According to r2SCAN, SmCu2Sn2(1 0 0) in P4/nmm, #129 (thickness t = 4.4 Å) has a DOS near E_F (about ±0.2 eV) of 1.042 states/eV per atom, a spin polarisation near the Fermi level of 30.99 % and a maximum site-projected spin moment of 5.408 μ_B.
At the LDA+U level, bismuth substituting for strontium (12-fold site) in Ruddlesden–Popper Sr3Ti2O7 in I4/mmm, #139 (1-in-6 replacement) (remark: doubtful) shows a calculated largest gap near E_F of 2.494 eV. As measured, undoped Sr3Ti2O7 (layered perovskite, I4/mmm) has a band gap of 3.2 eV.